{"formula": "Ba2AgCuAs2", "sg": "P-6m2, No. 187", "xc": "DFT-HSE06", "volume [Å³ per atom]": 26.8}
{"formula": "BeZn3S4", "sg": "R3m, No. 160", "case": "uniaxially strained by +0.8% along [1-100]", "xc": "DFT-PBEsol", "volume [Å³ per atom]": 18.0}
{"formula": "ZnTlAlS4", "sg": "I-4, No. 82", "xc": "DFT-PBEsol", "formation energy [eV per atom]": -0.67}
{"formula": "ordered MgS0.2Te0.8", "sg": "I-4m2, No. 119", "xc": "DFT-PBEsol", "elastic constant C13 [GPa]": 34.70, "elastic constant C33 [GPa]": 43.19, "elastic constant C44 [GPa]": 16.99, "Poisson's ratio (Hill average)": 0.360, "longitudinal speed of sound in a polycrystal [km/s]": 3.936, "transverse speed of sound in a polycrystal [km/s]": 1.840}
{"formula": "Sc2SiSe", "sg": "R-3m", "xc": "MACE-MPA-0 (machine-learned potential)", "lowest optical phonon at the zone centre (negative if imaginary) [cm⁻¹]": 158.6}
{"formula": "Cs2KInI4", "sg": "P2/m", "xc": "PET-OMat-S+D3(BJ) (machine-learned potential)", "lowest optical phonon at the zone centre (negative if imaginary) [cm⁻¹]": 18.31}
{"formula": "Au6LiAg", "sg": "Cmmm, No. 65", "xc": "r²SCAN+SOC", "volume [Å³ per atom]": 16.8}
{"formula": "SrSnF6", "sg": "R-3m", "xc": "r²SCAN+rVV10", "mean electron effective mass [electron masses]": 0.58}
{"formula": "AgGaTe2", "sg": "I-42d", "experiment": "density 6.05 g/cm³ (chalcopyrite, X-ray), a = 6.301, c = 11.96 Å (chalcopyrite, 298 K)", "xc": "DFT-HSE06", "density [g/cm³]": 5.817, "mean distance to the nearest neighbour [Å]": 2.681, "lattice constant a [Å]": 6.381, "lattice constant c [Å]": 12.14, "mean distance from Te to its 4 nearest neighbours [Å]": 2.721}
{"formula": "HfWS2Te2", "sg": "P3m1", "xc": "DFT (LDA)", "density of states within about 0.2 eV of the Fermi level [states/eV per atom]": 0.324}
{"formula": "RbScTe2", "sg": "P6_3/mmc, No. 194", "xc": "MS2", "volume [Å³ per atom]": 34.1}
{"formula": "TlMgBiBr6", "sg": "P312, No. 149", "xc": "DFT-HSE06", "formation energy [eV per atom]": -1.17}
{"formula": "NbMnTe4", "sg": "P2/m, No. 10", "xc": "N12", "density of states within about 0.2 eV of the Fermi level [states/eV per atom]": 0.743, "spin polarisation near the Fermi level [%]": 0.60, "largest spin moment on one atom [μB]": 3.145}
{"formula": "ordered K0.75Rb0.25Cl", "sg": "Cmmm, No. 65", "xc": "MACE-MPA-0 (machine-learned potential)", "formation energy [eV per atom]": -2.05}
{"formula": "LaBiO2S", "sg": "I4mm, No. 107", "xc": "DFT-r2SCAN", "mean electron effective mass [electron masses]": 0.36}
{"formula": "Be2CdZn2S5", "sg": "R3m", "xc": "SevenNet-l3i5 (machine-learned potential)", "bulk modulus [GPa]": 74}